Computed values

Q: What does PBE force theorem, mean field give for hexagonal FeRe3 (space group P6_3/mmc) (transition: Curie)?
A: The Curie temperature TC in the mean-field approximation (force theorem) is 406 K.

Q: What does PBE force theorem, mean field give for Y2Co17 (space group R-3m) (transition: Curie)?
A: The Curie temperature TC in the mean-field approximation (force theorem) is 1509 K.

Q: What does PBE force theorem, mean field give for MnCu4In (space group P63mc) (transition: Curie)?
A: The Curie temperature TC in the mean-field approximation (force theorem) is 127 K.

Q: What does PBE force theorem, mean field give for Heusler Co2ZrSn (space group Fm-3m) (transition: Curie)?
A: The Curie temperature TC in the mean-field approximation (force theorem) is 549 K.